Computed values

When the aluminum–hydrogen complex (Al<sub>Ti</sub>–H<sub>i</sub>) in rutile (titanium dioxide) (charge -1, spin 1/2, about C1 symmetry, nucleus: Ti with 6 O at 1.87 to 2.05 Å, 2.89 Å from the atom with the most spin) is calculated with PBEsol on HSE06 geometries (remark: hardly checked against measurements for such a metal; much of the isotropic part may be the PAW potential's error; the orbital term is left out, and may be large), the isotropic hyperfine parameter a for ⁴⁷Ti is 2.74 MHz.